First-principles data

C4H12Cl2CuN20 (P4nc) by SevenNet-l3i5+D3(BJ) (machine-learned potential) -> E_form -0.11 eV atom⁻¹
TiNb2Si3Ge3 (C2) by rev-vdW-DF2 (remark: doubtful: it includes the strain energy of another functional's geometry) -> E_form -0.46 eV atom⁻¹
YScPt2 (P4/mmm) by SCAN+rVV10 -> E_form -1.44 eV atom⁻¹
WC2 (R-3m) by DFT (LDA) -> E_form 0.94 eV atom⁻¹